DFT results

antiperovskite Ca3SnO in Pm-3m by HSE06 → calculated VBM–CBM gap 0.38 eV